compound & space group & system & method & remark & result \\
\hline
ordered Mg0.25Hg0.75Se0.125S0.125Te0.75 & Pm, #6 & - & DFT-r2SCAN & - & density 6.748 g/cm³; mean distance to the nearest neighbour 2.740 Å; lattice constant a 7.831 Å; lattice constant b 4.528 Å; lattice constant c 15.00 Å; β of the conventional cell 100.1 ° \\
KScSeTe & R3m, #160 & (11-20) face, 8.2 Å slab & AM05 & - & electron affinity 2.72 eV \\
RhPt2Ni2Al5 & P4/mmm & (110) surface, 6.2 Å film & DFT-r2SCAN & - & surface energy 1.54 J/m2 \\
ordered Hf0.25Zr0.75Sb0.5P0.5 & P3m1, #156 & (11-20) face, 5.7 Å slab & AM05 & doubtful: it includes the strain energy of another functional's geometry & surface energy 1.71 J/m2 \\